First-principles data

formula; space group; system; theory; remark; result
reaction TiCpCl2* → TiCpCl* + Cl* on Si-terminated C49-TiSi2(021) (axes a < c < b); -; -; harmonic transition-state theory on RPBE//rev-vdW-DF2; "the surface itself rearranges; a much lower path may exist"; "log10 of the forward rate constant in s⁻¹ (200 °C) 7.0; log10 of the forward rate constant in s⁻¹ (300 °C) 8.1; log10 of the forward rate constant in s⁻¹ (400 °C) 8.9; log10 of the backward rate constant in s⁻¹ (300 °C, per site at unit coverages) 7.2"
amorphous InGaZnO4 of low density (5.24 g/cm³); -; "Zn atom (bonded to 5 O; 3.84 Å from the defect) at an O vacancy (charge +2; the missing O was bonded to 2 In, 1 Ga and 1 Zn; nearest metals Zn at 1.9 Å, Ga at 2.0 Å, In at 2.3 Å, In at 3.1 Å and In at 3.6 Å)"; r2SCAN meta-GGA; "not checked against measurements; a learned potential made the glass; includes a lasting rearrangement of the glass; without the cell's charged background, about 0.2 eV higher per unit of positive charge; with the core hole its sign may differ"; "initial-state Zn 1s binding-energy shift (relative to its element's mean in the defect-free film) -0.17 eV; initial-state Zn 1s binding-energy shift (relative to the same atom without the defect) 0.16 eV"
PhSH adsorbed on Si(100)-(2×1), with one H on each dimer atom; -; adsorbed without dissociation, 0.85/nm²; r2SCAN+rVV10; -; shortest nonbonded distance from adsorbate S to surface H 2.82 Å
gaseous Si(iPr)F2; -; name: difluoro(isopropyl)silicon; r2SCAN-D4//ωB97X-D3(BJ); this method's mean absolute error is over its lab check's limit; adiabatic electron affinity 1.48 eV
amorphous Ga-Zn oxide (Ga:Zn = 1:5); -; "Zn atom (bonded to 4 O; 3.81 Å from the defect) at interstitial H (charge -1; as a hydroxyl; nearest metals Zn at 2.4 Å, Zn at 2.4 Å, Zn at 2.6 Å, Zn at 2.6 Å and Zn at 2.7 Å)"; r2SCAN meta-GGA; "such values missed their lab check; a learned potential made the glass; metals trap two of the electrons, and in HSE06 such forms are almost never as stable as charge +1; includes a lasting rearrangement of the glass"; "quadrupole coupling C_Q of ⁶⁷Zn 38.5 MHz; field-gradient asymmetry η 0.17"
Ni3Sn; Pmmn; (110) top surface, current in that plane and perpendicular to [001], single crystal with fully diffuse surfaces, with the a axis shorter than b; r2SCAN + a Boltzmann size-effect model; "not checked against measurements; its bulk resistivity comes from a calculation that missed its lab check"; "thin-film resistivity at 295 K (5 nm thick) 20.2 μΩ cm; thin-film resistivity at 295 K (10 nm thick) 14.3 μΩ cm; thin-film resistivity at 295 K (20 nm thick) 11.2 μΩ cm"
gas-phase ion-pair formation e⁻ + ZnCp → Zn⁺ + Cp⁻ + e⁻; -; -; CCSD(T)//ωB97X-D3(BJ); not checked against measurements; thermochemical threshold energy at 0 K 8.51 eV
Cu substituting for Mo at the (112)[1-10] symmetric tilt grain boundary in C11b MoSi2; -; 1.22 solute atoms per nm²; LAK + Landauer transport; "the same calculation in r2SCAN missed its lab check on pure metals' clean boundaries; the functionals differ widely on the added resistance; may not be converged; sensitive to the cell, as the crystal has few channels"; "specific resistance added to the clean boundary's -1.6 fΩ m²; specific resistance 14.8 fΩ m²; mean electron reflection probability 63.3 %; Landauer conductance per area 0.04271 ×10¹⁵ S/m²"
amorphous 5:1:3 indium-gallium-zinc oxide; -; In atom (bonded to 6 O at 2.11 to 2.26 Å), pristine structure from quench run 1; r2SCAN with semicore states; "such values missed their lab check, which had only other elements; a learned potential made the glass"; quadrupole coupling C_Q of ¹¹⁵In 70 MHz
gas-phase dissociative ionization e⁻ + MoCl(OMe) → Mo(OMe) + Cl⁺ + 2 e⁻; -; -; ωB97M-V//ωB97X-D3(BJ); not checked against measurements; thermochemical threshold energy at 0 K 17.33 eV
Al_Ga+F near the a-SiO2/a-InGaZnO4 interface (model 2); -; within non-crystalline InGaZnO4, 2.3 Å from interface no. 1; HISS; "one site in one model; a metastable level in HSE06; the glass itself may hold the carrier; the passivant doesn't stay bonded at the defect; the same calculation in HSE06 missed its lab check"; transition level above valence band of amorphous InGaZnO4 (0/-1) 0.79 eV
reaction AlH2(acac)* → AlH(acac)* + H* on Al/Ni-terminated NiAl(110); -; acac: acetylacetonate; RPBE//rev-vdW-DF2; this method puts whole depositions too far uphill; reaction energy (each species adsorbed separately) -0.11 eV
dissociation of Mo(NH2)(CO)* into Mo(CO)* and NH2* on Mo/N-terminated β-Mo2N(001); -; -; rev-vdW-DF2; -; "Mo-N distance in the transition state (breaking bond) 2.81 Å; magnitude of the transition state's imaginary frequency (rigid slab) 195 cm-1; net Bader charge on the adsorbate in the transition state -0.75 e; zero-point correction to the forward barrier -0.04 eV"
zinc oxide; -; As_i; HSE06 hybrid DFT; "a lower state may be missing; a further charge may be stable; this method missed its lab check"; "highest stable charge 3 e; lowest stable charge 0.00 e"
bare tungsten(110); -; "reaction [C4H10O3P]H* + MoOCl4 → [C4H10O3P]MoOCl3* + HCl at a full inhibitor layer of butylphosphonic acid (bound by BuPO3H2 → PC4H10O3* + ½ H2; 5.4 per nm²), 1.48 nm² supercell, gas pressure 10 Pa"; transition-state theory on rev-vdW-DF2//r2SCAN+rVV10; "not checked against measurements; each molecule is taken to wait as the bound ion; from a constrained structure, not a true saddle; its electronic state is in doubt; the adsorbed precursor is ionized, so this holds only at about one per cell; with estimated vibrations"; log10 of the rate constant of the reaction from the adsorbed state in s⁻¹ (400 °C) -13.2
an isolated pair of neutral Zr and Pt atoms; -; lowest electronic state found, relative to the separate atoms; scalar-relativistic Hartree-Fock; "not checked against measurements; lacks spin-orbit coupling, which matters here"; "interaction energy (1.1 Å apart) 148.2 eV; interaction energy (1.2 Å apart) 91.89 eV; interaction energy (1.3 Å apart) 57.08 eV; interaction energy (1.4 Å apart) 35.25 eV; interaction energy (1.5 Å apart) 21.22 eV; interaction energy (1.6 Å apart) 12.41 eV"
Al2O3/Si(001) stack; -; "O atom (bonded to 4 Al at 1.82 to 2.29 Å; 5.4 Å into the amorphous Al2O3 from the interface) in a stack"; HSE06 hybrid DFT; one small model of the interface; intrinsic-atomic-orbital (IAO) charge of O (ground state) -0.88 e
the reaction Ta(CH3)3Cl2(g) + 25/2 SiH2Cl2(g) → TaSi2(s) + 15/2 SiHCl3(g) + 3 SiH3CH3(g) + 2 H2(g) + 9/2 HCl(g); -; -; r2SCAN+rVV10//rev-vdW-DF2; this method missed its lab check, putting depositions too far uphill; "electronic reaction energy -0.04 eV; reaction free energy with each gas at 1 bar (200 °C) -1.54 eV; reaction free energy with each gas at 1 bar (300 °C) -1.83 eV; reaction free energy with each gas at 1 bar (400 °C) -2.12 eV"
thermal ALD of Ir on Ir(111) from Ir(Me-amd)(CO)2, then AlH3(N(CH3)3); -; doses: 10 Pa for 2 s then 100 Pa for 10 s, with 5 s purges, Me-amd: N,N'-dimethylacetamidinate; a mean-field microkinetic model on r2SCAN+rVV10//rev-vdW-DF2 (worse than guessing on published processes); "this model missed its lab check; the model has no sink for the precursor's carbon, so any that stays limits growth; the cycles deposit an excess of the co-reactant's metal, off the film's composition, with solid AlN favoured; the co-reactant alone keeps depositing its own metal"; net Ir growth per cycle (300 °C) 3.9 atoms/nm²
initially clean anatase TiO2(101) after substitution of 7.8 O atoms per nm², each by 2 F; -; surface area of 1.16 nm² per cell; r2SCAN+rVV10; "a rebuilt layer, which a real surface needn't reach; from a provisional projection"; "mean ICOHP of the intact back bonds to O before the modification (surface Ti bonded to 2 F of the added atoms) -4.11 eV; mean ICOHP of the intact back bonds to O after the modification (surface Ti bonded to 2 F of the added atoms) -4.12 eV"
gaseous VO2; -; name: vanadium dioxide; PBE0-D3(BJ)//ωB97X-D3(BJ); "not checked against measurements; the double hybrid and the other functionals disagree"; vertical ionization energy 9.23 eV
the gas-phase dissociative ionization e⁻ + Hacac → CH3CCHC(O)CH3⁺ + OH + 2 e⁻; -; parent molecule: acetylacetone (enol); ωB97M-V//ωB97X-D3(BJ); -; thermochemical threshold energy at 0 K 12.55 eV
reaction Mo(CH2CHCH2)Cp(CO)2* → Mo(CH2CHCH2)Cp(CO)* + CO* on Mo(110) precovered with 2.9 CH2CHCH2 per nm²; -; in-plane cell area 1.75 nm²; harmonic transition-state theory on rev-vdW-DF2; "this method missed its lab check on clean surfaces' barriers; the layer rearranges into a higher form than its reference, and a lower one may exist; the search may have missed a lower arrangement of the layer; only an estimate, as no saddle converged; may be too fast, as any rise to the separated fragments isn't counted"; log10 of the reaction probability per collision from the gas (300 °C, if the layer doesn't block it) 0.0
gaseous SiCl3Br; -; -; PBE0-D3(BJ); -; "Si-Cl distance (centre to ligand) 2.024 Å; Si-Br distance (centre to ligand) 2.184 Å; intrinsic atomic orbital charge on the central Si 1.06 e; Bader charge on the central Si 2.89 e"
cubic boron arsenide; -; C_As, 1E20 defects/cc, defect charge -1, free-carrier scattering off; PBEsol (partly with r2SCAN force constants) + T-matrix and Boltzmann transport; "the same calculation in r2SCAN missed its lab check on dopants that give free carriers; from a small supercell, whose images affect the defect strongly"; "mean phonon-defect scattering rate from the force-constant change alone (1.5 THz) 0.013 ns⁻¹; mean phonon-defect scattering rate from the force-constant change alone (2 THz) 0.057 ns⁻¹; mean phonon-defect scattering rate from the force-constant change alone (3 THz) 0.63 ns⁻¹; mean phonon-defect scattering rate from the force-constant change alone (4 THz) 4.1 ns⁻¹; mean phonon-defect scattering rate from the force-constant change alone (6 THz) 21 ns⁻¹; mean phonon-defect scattering rate from the force-constant change alone (8 THz) 42 ns⁻¹"
SiO2(101) (α-cristobalite) with a surface hydroxyl density of 4.9 nm⁻² in the form of single silanols; -; etch step (*O)3Si(OH) + HF(g) → (*O)2SiF(OH) + *OH (HF breaking the Si-O back bond), surface area of 1.63 nm² per cell; transition-state theory on ωB97M-V//r2SCAN+rVV10 with a CCSD(T) cluster correction; "r2SCAN+rVV10 missed its lab check on barriers; a higher saddle may lie on the way"; "log10 of the rate of crossing the barrier in s⁻¹ (from the gas at 1 Torr, per free site, 25 °C) -12.9; log10 of the rate of crossing the barrier in s⁻¹ (from the gas at 1 Torr, per free site, 250 °C) -6.4; log10 of the rate of crossing the barrier in s⁻¹ (from the gas at 1 Torr, per free site, 600 °C) -3.0; log10 of the rate constant of crossing the barrier in s⁻¹ (from the adsorbed state, 25 °C) -12.1; log10 of the rate constant of crossing the barrier in s⁻¹ (from the adsorbed state, 250 °C) -1.6; log10 of the rate constant of crossing the barrier in s⁻¹ (from the adsorbed state, 600 °C) 4.1"
monoclinic HfO2; P21/c; interstitial Ru, net spin 1 μB at charge -1 and 0 μB at charge -2; HSE06 hybrid DFT; "one charge is never the lowest (negative U); such energies were too low in their lab check"; vertical photoionization energy (electron release from charge -2) 1.95 eV
AuAl2; Fm-3m; N trapped at a vacancy of Au, N next to 4 Al; RPBE on rescaled r2SCAN geometries; not checked against measurements; "binding energy of interstitial N to the vacancy (positive if they attract, without zero-point energy) 2.03 eV; binding energy of interstitial N to the vacancy (positive if they attract, with zero-point energy from r2SCAN) 2.04 eV"
amorphous 2:3:1 indium-gallium-zinc oxide; -; "Zn atom (bonded to 4 O; 3.42 Å from the defect) at an O vacancy (charge 0; the missing O was bonded to 1 In, 1 Ga and 1 Zn; nearest metals Ga at 1.4 Å, Zn at 2.0 Å, In at 2.0 Å, In at 3.3 Å and Zn at 3.4 Å)"; HSE06 on r2SCAN geometries; "such values missed their lab check; a learned potential made the glass"; quadrupole coupling C_Q of ⁶⁷Zn 26.3 MHz
HfCl4 on TiN(111) capped by 1 ML O in the N lattice sites of the next layer; -; adsorbed without dissociation, 1.08/nm²; RPA@PBEsol//r2SCAN+rVV10; "not checked against measurements; an idealized termination; at best metastable, as a reacted form is lower in r2SCAN+rVV10"; adsorption energy (negative if bound) -0.43 eV
zirconium disilicide; Cmcm; Zr_i; r2SCAN meta-GGA; a host atom left its site as it relaxed; "relaxation volume (216-site supercell) 27.8 Å³; distance from the defect atom to the nearest Si atom 2.68 Å; Bader charge of the Zr defect atom 0.94 e"
the second transition state in the aqueous cleavage of the Si-O bond of Si(OH)3-OH by NH3; -; "3 further explicit waters, etchant at 1 mol/L, associative path; at this point: 2 H transfers"; B3LYP-D4/C-PCM; -; "Si-O distance (bond to the leaving group) 1.862 Å; magnitude of the imaginary frequency 816 cm-1"